Simulation summary

With r2SCAN+rVV10, we obtain for zinc tin trioxide [No. 155] an electron effective mass of 0.22 m_e. Calculations on TiRuO3 [No. 161] with EV93 yield an electron effective mass of 1.53 m_e. With DFT-HSE06, we obtain for Lu8O8H7F [No. 160] (under 15 GPa) an electron effective mass of 0.81 m_e. With r2SCAN+rVV10, we obtain for Mg2MnBr6 [No. 148] (remark: doubtful) an electron effective mass of 2.49 m_e. Calculations on LaYTa2O8 [No. 5] (ε_biax = +2% in the (001) plane, all other strains zero) with DFT-PBEsol yield an electron effective mass of 1.24 m_e. With r2SCAN+D3(BJ)-ATM, we obtain for C6H2B2Cl2O4 [No. 2] (remark: doubtful) an electron effective mass of 2.54 m_e. With SCC-DFTB+LJ (tight binding), we obtain for C9H5N [No. 2] (under 4 GPa) (remark: doubtful) an electron effective mass of 8.45 m_e. Calculations on SrCu2GeTe4 [No. 121] with DFT-r2SCAN (remark: doubtful: it relaxed to a cell whose proportions differ from the given one's by over 8%) yield an electron effective mass of 0.37 m_e. Calculations on C7H6N2 [No. 4] (under 0.5 GPa) with rVV10 yield an electron effective mass of 2.80 m_e. With DFT (LDA), we obtain for ordered GeS0.5Se0.5 [No. 31] ((010) plane strained biaxially by +0.8%) (remark: doubtful: it relaxed to a cell whose proportions differ from the given one's by over 8%) an electron effective mass of 0.19 m_e. With HSE06+D3, we obtain for H2AlCl5 [P1] an electron effective mass of 0.50 m_e. Calculations on tetrabromomethane phase II (under 6 GPa) with rVV10 yield an electron effective mass of 1.52 m_e. Calculations on FeC4O4 [No. 72] (uniaxial [100] strain of -1%) with r2SCAN+rVV10 (remark: doubtful) yield an electron effective mass of 7.09 m_e. With DFT-HSE06, we obtain for K3Ba6SbAs2O3 [No. 12] an electron effective mass of 0.22 m_e. With GAM, we obtain for zircon-type hafnium(IV) silicate (uniaxial [001] strain of -0.5%) (remark: doubtful) an electron effective mass of 3.69 m_e. Calculations on C10H24Cu2N4O8 [No. 2] (under 4 GPa) with LDA+U (remark: not the ground state; doubtful) yield an electron effective mass of 6.06 m_e. With GFN1-xTB (tight binding), we obtain for ZrGeSi4N8 [No. 82] an electron effective mass of 4.12 m_e. With rVV10, we obtain for C44H34N2O6 [No. 2] (remark: doubtful) an electron effective mass of 3.81 m_e. With GLLB-SC, we obtain for tetragonal zirconium oxide (under +2.25% shear between [001] and [110]) an electron effective mass of 1.04 m_e. Calculations on tantalum(V) fluoride [No. 85] with TASK yield an electron effective mass of 2.57 m_e. Calculations on Pb4Te2SSe [No. 8] with WC yield an electron effective mass of 0.39 m_e. With DFT-PBEsol, we obtain for Ta4Fe2NiPtSn4 [I-4] an electron effective mass of 0.80 m_e. With vdW-DF-cx, we obtain for GePtS3Se [No. 6] an electron effective mass of 0.72 m_e. With DFT-r2SCAN, we obtain for RuAgF6 [P-31c] (at 10 GPa) an electron effective mass of 2.18 m_e. With DFT-PBEsol, we obtain for Be2Mg5S4Se3 [No. 160] an electron effective mass of 0.25 m_e. With OFR2, we obtain for MgIn2Se2Te2 [No. 5] an electron effective mass of 0.17 m_e. With DFT-PBEsol, we obtain for RbNa2MnO4 [No. 82] (with the lattice vectors of RbNa2ReO4) (remark: doubtful) an electron effective mass of 2.57 m_e. Calculations on Rb2CaSe2O8 [R-3m] with DFT-PBEsol yield an electron effective mass of 0.50 m_e. With r2SCAN-L, we obtain for Ti3Pt2NiGe3 [No. 156] an electron effective mass of 2.07 m_e. Calculations on C6H7NSe3 [No. 11] with DFT (LDA) yield an electron effective mass of 1.89 m_e. With rVV10, we obtain for C4H16B5NO11 [No. 1] ((001) plane strained biaxially by +1.5%) (remark: doubtful: the cell isn't fully relaxed) an electron effective mass of 0.72 m_e. Calculations on GaSCl [No. 38] ((001) plane strained biaxially by -0.75%) with r2SCAN+D4 yield an electron effective mass of 0.32 m_e.